{"compound": "amorphous SiO2 with 4.1 OH per nm²", "system": "tetrakis(ethylmethylamido)hafnium adsorbed on a full inhibitor layer of (dimethylamino)trimethylsilane (bound by SiMe3(NMe2) + H* → SiC3H9* + C2H7N; 2.8 per nm²), 1.45 nm² cell, gas at 10 Pa", "method": "transition-state theory on HSE06-D3(BJ)//r²SCAN+rVV10", "remark": "not checked against measurements; one patch of a glass that a learned potential made; the slab has a lower form; with estimated vibrations", "log10 of the equilibrium fractional coverage of the molecular (non-dissociated) precursor state at 250 °C, ignoring its reactions": -10.1}